Computed values

| compound | case | functional | remark | result |
|---|---|---|---|---|
| bare Si(001)-2×1 surface | reaction NH3(g) → NH2* + H* (dissociative adsorption) at neighbouring atoms of two dimers in one row (bare Si and bare Si), 2.36 nm² surface cell | r2SCAN+rVV10 | not checked against measurements; the path was followed in a higher electronic state | product energy referenced to the separated reactants -2.21 eV |
| gaseous Sn(Me)3(OH) in the saturated vapor over solid Sn(Me)3(OH) | chain structure, space group P21, an ordered model of a disordered crystal | rev-vdW-DF2 | this method missed its lab check on differences between like compounds; melting and decomposition are ignored; this method overstates metal-organics' vapor pressures, on average over tenfold; this functional's sublimation energies depend on the pseudopotentials | mole fraction at the temperature giving a vapor pressure of 1 Torr 1 |
| the reaction Al(CH3)2* → Al(CH3)* + CH3* on Ru(10-11) | - | harmonic transition-state theory on RPBE//rev-vdW-DF2 | - | log10 of the forward rate constant in s⁻¹ at 200 °C 12.4; log10 of the forward rate constant in s⁻¹ at 300 °C 12.4; log10 of the forward rate constant in s⁻¹ at 400 °C 12.4; log10 of the reverse rate coefficient in s⁻¹ per surface site at 300 °C, for unit coverages of the reacting species 6.1 |
| amorphous InGaZnO4 of low density (5.53 g/cm³) | In atom (neighbours O at 2.05, 2.09, 2.15 and 2.40 Å; nearest metal Ga at 2.89 Å; 1.83 Å from the defect) at an O vacancy (charge +1; the missing O was bonded to 1 In and 2 Ga; nearest metals Ga at 1.7 Å, In at 1.8 Å, Ga at 2.5 Å, Zn at 3.4 Å and In at 3.4 Å) | LAK on r2SCAN geometries | not checked against measurements; a learned potential made the glass; the isotropic part lacks core polarization; this form is never the stable one in HSE06 | isotropic hyperfine interaction with the indium-115 nucleus 1130 MHz; ¹¹⁵In A-tensor principal value (smallest by absolute value) 1063 MHz; intermediate-magnitude principal value of the ¹¹⁵In hyperfine tensor 1070 MHz; strongest principal hyperfine coupling to the indium-115 nucleus 1255 MHz |